DFT-PBEsol run on silicon (Si), interstitial Ta diffusion, path: the lowest for long-range travel, charge 0 (remark: a change of spin could lower the barrier; the same calculation in r2SCAN missed its lab check) finished: pressure derivative of the migration barrier, dE_m/dP = 15.1 Å^3, strain derivative of the migration barrier for biaxial strain in the (001) plane (tensile positive), minimum over orientations = -106 meV/%, rate of change of the diffusion barrier with equibiaxial tensile strain in the (001) plane, highest value over orientations = -106 meV/%, minimum strain derivative of the migration barrier over orientations, uniaxial stress along [110] (tensile strain positive) = -51 meV/%, maximum strain derivative of the migration barrier over orientations, uniaxial stress along [110] (tensile strain positive) = -48 meV/%
HSE06 on r2SCAN geometries run on a-InGaZnO4 obtained at a quenching rate of 270 K ps⁻¹, O atom (bonded to 1 In, 1 Ga and 2 Zn; 3.98 Å from the defect) at interstitial H (charge -1; as H on metal; nearest metals Zn at 1.6 Å, In at 2.1 Å, Ga at 2.3 Å, Ga at 2.9 Å and Ga at 3.0 Å) (remark: such values missed their lab check; a learned potential made the glass; usually not the lowest form at this charge) finished: electric quadrupole coupling constant C_Q of the O-17 nucleus = 1.96 MHz
HISS run on m-hafnium oxide, Zr substituting for Hf next to an O vacancy defect, oxygen site having 4 hafnium neighbours, mean distance 2.20 Å, excess of spin-up over spin-down worth 1 μB at charge +1 and 0 μB at charge 0, charge +1 relaxed to a metastable form finished: generalised configuration coordinate offset ΔQ between the +1 and 0 charge states = 2.78 amu^½ Å, largest atom displacement on changing charge state, +1/0 = 0.10 Å
r2SCAN+rVV10 run on α-cristobalite SiO2(101) with 4.9 single silanols per nm², MoCl5 adsorbed, 1.63 nm² cell (remark: not checked against measurements; includes a surface proton's move) finished: energy of molecular adsorption, with negative values meaning bound = -1.05 eV
r2SCAN+rVV10 run on clean Ru(0001), tris(dimethylamino)silane adsorbed on a full inhibitor layer of aniline (bound by aniline → C6H6N* + ½ H2; 1.9 per nm²), less one molecule per cell,, 1.57 nm² supercell finished: minimum interatomic distance between H of the adsorbed molecule and Ru of the substrate surface = 1.79 Å, z-position of the precursor Si relative to the top heavy atom of the undisturbed layer = 1.2 Å, Bader charge of the adsorbate = 0.07 e